First-principles data

| compound | case | method | remark | average Bader charge on the bonded Si neighbours prior to recoil [e] |
|---|---|---|---|---|
| F-modified Cl-Si(111) (originally one Cl on each top Si, 2.6 F/nm² in place of Cl) | recoil ejection of F from the surface, F recoil perpendicular to and away from the surface, site 0.45 Å below the outermost atom, 1 F–Si surface bond, cell area 1.15 nm², 0 K | r2SCAN meta-GGA | Bader's method divides the host's own bonds unreliably | 0.80 |